DFT results

Crystal	Symmetry	Case	Method	Remark	Result
orthorhombic Pd1 Si1	Pnma	unsupported (010) film with a thickness of 1.38 nm, made, 8-layer slab at 300 K, current in the [100] direction	PBEsol + non-self-consistent spin-orbit coupling on rescaled r2SCAN geometries	not checked against measurements	G<sub>ball</sub>/W (ΔE<sub>F</sub> = -0.2 eV) 7.67 G₀/nm; G<sub>ball</sub>/W (ΔE<sub>F</sub> = -0.1 eV) 8.36 G₀/nm; G<sub>ball</sub>/W (ΔE<sub>F</sub> = +0.1 eV) 8.45 G₀/nm; G<sub>ball</sub>/W (ΔE<sub>F</sub> = +0.2 eV) 9.27 G₀/nm
the product complex of the gas-phase protolysis Pt(OH)F5 + H2O → Pt(OH)2F4 + HF	-	triplet	ωB97X-D3(BJ)	-	excess of spin-up over spin-down electrons on the first reactant's atoms 1.10
cubic Ru	Fm-3m	stretched along [111] with all other stress components relaxed to a constant 8 GPa hydrostatic pressure, stress and strain in excess of their hydrostatic values	r2SCAN	not checked against measurements; in r2SCAN an instability sets in before the peak	ideal tensile strength (first maximum of the true stress) 58.8 GPa; critical engineering strain ε<sub>c</sub> at peak tensile stress 20 %
fluorinated wurtzite ZnO (10-10) surface with an F coverage of 11.9 nm⁻²	-	ligand transfer F* + B(CH3)3 → CH3* + BF(CH3)2, which hands CH3 to a top Zn atom (originally bonded to 4 F and 1 O), surface area of 1.34 nm² per cell	RPBE//r2SCAN+rVV10	r2SCAN+rVV10 missed its lab check on barriers; a more strongly bound state lies off this path; the surface is metastable, as it has a lower form	E<sub>a</sub>,overall (largest rise from any state to a later one, incl. desorption) 1.29 eV
Ge(100)-(2×1) passivated with one I per dimer atom (two per dimer)	-	etch step (*Ge)2(*GeI)GeI + HF(g) → (*Ge)2(*GeI)GeF + HI(g) (HF replacing I), surface area of 1.28 nm² per cell	HSE06-D3(BJ)//r2SCAN+rVV10	r2SCAN+rVV10 missed its lab check on barriers	intrinsic activation energy (relative to the adsorbed reactant) 1.45 eV; transition-state energy relative to the separated reactants 1.26 eV; reverse barrier from the adsorbed products 0.86 eV
cubic Ru1 Ti1	Pm-3m	vacancy-assisted Ca migration, on the Ti sublattice, in a pair with one Ti vacancy	r2SCAN	not checked against measurements; an upper bound; activation energies built on it missed their lab check	3D migration barrier 2.60 eV; peak energy of the highest impurity–vacancy exchange step, measured from the most strongly bound impurity–vacancy pair 1.39 eV
reaction Cu(hfac)(cod)(g) + 1/2 H2(g) → Cu(s) + Hhfac(g) + cod(g)	-	Hhfac: hexafluoroacetylacetone (enol), cod: 1,5-cyclooctadiene, hfac: hexafluoroacetylacetonate	ωB97M-V with measured sublimation enthalpies	this method missed its lab check	reaction enthalpy at 298 K 0.04 eV
4H-SiC	-	complex of a P-for-C substitution and a vanadium-for-Si substitution, 4H polytype, charge 0, spin 1, on the quasi-cubic site of C and the quasi-cubic site of Si, about C3v symmetry, nucleus: V with 4 C at 1.99 to 2.47 Å and 1 P at 2.28 Å, part of the defect and with the most spin	HSE06	-	Voronoi spin population of the atom 1.767 electrons; N<sub>s</sub>↑ − N<sub>s</sub>↓ in the atom's PAW sphere 0.014 electrons; N<sub>p</sub>↑ − N<sub>p</sub>↓ in the atom's PAW sphere 0.008 electrons; d-orbital spin population in the atom's PAW sphere 1.691 electrons
amorphous Ga-Zn oxide (Ga:Zn = 2:1)	-	Zn atom (bonded to 4 O; 3.93 Å from the defect) at an O vacancy holding one H (charge +1; as H on metal; the missing O was bonded to 3 Ga; nearest metals Ga at 1.6 Å, Ga at 2.7 Å, Ga at 3.2 Å, Ga at 3.4 Å and Zn at 3.4 Å)	r2SCAN	such values missed their lab check; a learned potential made the glass	C_Q (e²qQ/h) of ⁶⁷Zn 18.9 MHz; EFG asymmetry parameter η 0.74
cubic Ag	Fm-3m	Sn solute substituting for Ag at the edge dislocation with Burgers vector 1/2⟨110⟩, b = 1/2⟨110⟩, line direction ⟨112⟩, slip plane (111), defect spacing of 9.9 Å along the line	RPBE on PBEsol geometries	the same calculation in r2SCAN missed its lab check	dislocation binding energy E<sub>b</sub> (E<sub>b</sub> > 0 means attraction) 0.14 eV
amorphous HfO<sub>2</sub> with 6.7 OH per 100 Å², then with 1.7 OH per 100 Å² replaced by Cl	-	recoil ejection of HfCl from the surface, HfCl incl. shared ligands, outward surface-normal kick, 6 Hf-O, 1 Cl-Hf surface bonds, Hf 3.57 Å below the top atom, 1.19 nm² cell, 0 K	r2SCAN molecular dynamics	not checked against measurements; a learned potential made the glass	outward E<sub>kin</sub> of HfCl(OH)<sub>3</sub> after escape (estimate for 14.32 eV recoil) 1.49 eV; outward E<sub>kin</sub> of HfCl(OH)<sub>3</sub> after escape (estimate for 18.65 eV recoil) 5.02 eV; outward E<sub>kin</sub> of HfCl(OH)<sub>3</sub> after escape (estimate for 31.09 eV recoil) 14.73 eV
monoclinic ZrO<sub>2</sub>	P2<sub>1</sub>/c	Cl<sub>O</sub>–N<sub>O</sub> complex, +1 charge state, spin-1/2, at O sites with 3 and 3 Zr neighbors at average distances of 2.09 and 2.09 Å respectively, near-C1 symmetry	r2SCAN on HSE06 geometries	this charge is never the stable one	total chlorine spin population 0.00 electrons; total nitrogen spin population 0.84 electrons; total oxygen spin population 0.17 electrons; total zirconium spin population -0.01 electrons
amorphous GeS<sub>2</sub> network	-	one Xe atom, at the bottleneck of one simulation cell, centered 1.48 Å from the nearest atom of the unperturbed glass, shortest guest–host contact Xe···S 3.29 Å	r2SCAN on r2SCAN+rVV10 geometries	not checked against measurements; a learned potential made the glass; the barrier is only a lower bound for its path; the top is approximate, as no saddle converged	E<sub>TS</sub> − E<sub>gas</sub> for permeation (TS: highest point of the easiest path through the glass, gas: free-gas reference state) 1.54 eV; energy barrier for diffusion along the easiest path through the glass (highest point minus lowest-energy site) 1.31 eV
protolytic elimination of HF from RuO(NH<sub>2</sub>)<sub>2</sub>F<sub>2</sub> + NH<sub>3</sub> to form RuO(NH<sub>2</sub>)<sub>3</sub>F in the gas phase	-	-	PW6B95-D3(BJ)//ωB97X-D3(BJ)	the same calculation in ωB97M-V missed its lab check on transition metals' reaction enthalpies	molar reaction enthalpy Δ<sub>r</sub>H at T = 298 K 2.7 kJ/mol
AlN(10-10), with one F on each top Al and one H on each top N	-	surface Al atom (bonded to 3 N, and to Cl of the adsorbate; 1.5 Å below the adsorbate-free surface's top heavy atom) beside reacted SiH2Cl2 (split into ClFH2Si (with F from the slab, with no bond to the surface) and Cl (on Al)), adsorbed at a surface density of 1.08 × 10¹⁴ per cm²	PBEsol ΔSCF on r2SCAN+rVV10 geometries	its lab check passed, but had no case like this; its calibration, in a metal, may not carry over; other products may be lower	Al 2p3/2 BE (vs. E<sub>vac</sub> of the adsorbate-free surface, one-point calibration to experiment) 80.14 eV
Br_S-doped cubic ZnS (F-43m) at 1.56% S-site occupancy (4.0×10^20 cm^-3)	-	neutral dopants on a regular lattice, r2SCAN cell of the dopant-free crystal, SOC off	LAK on r2SCAN geometries	not checked against measurements	Fermi energy measured from the bottom of the conduction band in the dopant-free host with as many added electrons and a uniform neutralizing background 0.680 eV